DFT results

Compound	Space group	Case	Functional	Remark	Defect formation enthalpy ΔHf [eV]
Au7Pt	Fm-3m, cubic	neutral V_Au defect (next to 10 Au and 2 Pt), Au-rich case, periodic cell with 32 atoms	GAM	doubtful: it includes the strain energy of another functional's geometry	0.48
Sn3Mg4Ge3O16	P3m1, trigonal	neutral V_O defect (next to 2 Ge and 1 Mg), 26-atom simulation cell, with respect to the elemental phases	DFT-HSE06	doubtful: it includes the strain energy of another functional's geometry	4.19
Pt2K3O4	Cmcm, orthorhombic	neutral V_Pt defect (site 2 of 2), 36-atom simulation cell, with respect to the elemental phases	r2SCAN+SOC	-	2.00
SnPb3Se3Te	Amm2, orthorhombic	neutral Pb_Sn defect, 32-atom simulation cell, with respect to the elemental phases	MS0	doubtful: it includes the strain energy of another functional's geometry	-0.31
Ga7PdY2	P4mm, tetragonal	neutral Ga_i defect, 30-atom simulation cell, with respect to the elemental phases	DFT-HSE06	doubtful: it includes the strain energy of another functional's geometry	2.90
InSc6N7	R-3, rhombohedral	neutral O_i defect, 28-atom simulation cell, with respect to the elemental phases	DFT-HSE06	doubtful: it includes the strain energy of another functional's geometry	1.05
TiAlNb2C4	P-1	neutral Al-on-Nb antisite, 32-atom cell, from the pure elements	DFT (LDA)	doubtful: it includes the strain energy of another functional's geometry	2.67
OsNbSb	F-43m, cubic	neutral Os_i defect, 24-atom simulation cell, with respect to the elemental phases	DFT-r2SCAN	doubtful	3.34
TlYP2Se6	P21, monoclinic	neutral P_Se defect (site 6 of 6), 40-atom simulation cell, with respect to the elemental phases	DFT-HSE06	doubtful: it includes the strain energy of another functional's geometry	2.31
In2NP	Cm	neutral P vacancy (site 2 of 3), 36-atom cell, from the pure elements	DFT-HSE06	doubtful: it includes the strain energy of another functional's geometry	1.55
BeK4As2	R-3m, rhombohedral	neutral Be_As defect, 49-atom simulation cell, with respect to the elemental phases	DFT-PBEsol	-	4.56
ZnCuIrY3Mg3	P3, trigonal	neutral Mg_Y defect, 27-atom simulation cell, with respect to the elemental phases	MS-B86bl	doubtful: it includes the strain energy of another functional's geometry	0.89
BiIn2SbTe4	P2/m, monoclinic	neutral V_Sb defect, 32-atom simulation cell, with respect to the elemental phases	DFT-PBEsol	doubtful	0.16
Si4C3Sn	R3m, rhombohedral	neutral V_Si defect (next to 4 C), 32-atom simulation cell, with respect to the elemental phases	DFT-r2SCAN	-	4.95
Sn2ZrHf2Se10	P-3m1, trigonal	neutral Se_Sn defect, 45-atom simulation cell, with respect to the elemental phases	PET-OMat-S+D3(BJ) (machine-learned potential)	-	1.57
SrPtCuAs2	P4/nmm	neutral As interstitial, 30-atom cell, from the pure elements	PET-OMAD-S (machine-learned potential)	-	1.66
MoW2ZrS8	Cm, monoclinic	neutral V_S defect (site 4 of 4), 24-atom simulation cell, with respect to the elemental phases	r2SCAN+D3(BJ)	-	2.46
Ni4TiHf2Ge4	Immm, orthorhombic	neutral V_Ge defect (9-fold site), 33-atom simulation cell, with respect to the elemental phases	r2SCAN+rVV10	-	2.60
Ga3In4Te6Se	P-1, triclinic	neutral Se_i defect, 28-atom simulation cell, with respect to the elemental phases	DFT (LDA)	doubtful: it includes the strain energy of another functional's geometry	0.93
Na2Nb2Se3S	P3m1	neutral Na vacancy (next to 3 S and 3 Se), 32-atom cell, from the pure elements	DFT-r2SCAN	-	1.40
Pd5S2	P-1, triclinic	neutral V_Pd defect (3-fold site), S-rich case, periodic cell with 28 atoms	AM05	doubtful: it includes the strain energy of another functional's geometry	0.48
Sc2La2Ge2N	I4/mmm, tetragonal	neutral La_Sc defect, 35-atom simulation cell, with respect to the elemental phases	r2SCAN+SOC	doubtful: it includes the strain energy of another functional's geometry	1.75
BiSb2Te3	P-3m1, trigonal	neutral V_Te defect (next to 3 Bi and 3 Sb), 48-atom simulation cell, with respect to the elemental phases	r2SCAN+D3(BJ)	-	1.99
Zn3LaN3	P63/mmc, hexagonal	neutral V_N defect (3-fold site), 42-atom simulation cell, with respect to the elemental phases	DFT-PBEsol	doubtful: the cell isn't fully relaxed	2.55